Compound & Space group & Case & Method & Remark & Result \\
\hline
TiCoSi & P-62m & magnesium substitutional on titanium, x_Mg = 16.7% & DFT-r2SCAN & - & density of states N(E) averaged over approximately E$_F$ ± 0.4 eV 0.603 states/eV per atom \\
Ti$_4$AuZnC$_2$ & P-6m2 & (11-20) face, slab thickness = 7.6 Å & DFT-r2SCAN & - & density of states N(E) averaged over approximately E$_F$ ± 0.2 eV 0.615 states/eV per atom \\
SrAu$_3$ & R-3m & (11-20) face, slab thickness = 9.3 Å & DFT-HSE06 & doubtful: it includes the strain energy of another functional's geometry & surface energy per unit area 0.71 J/m2 \\
MgCu$_2$SiS$_4$ & Pmn2$_1$ & molybdenum substitutional on magnesium, 1 in every 4 substituted & DFT-HSE06 & - & substitutional energy 4.20 eV \\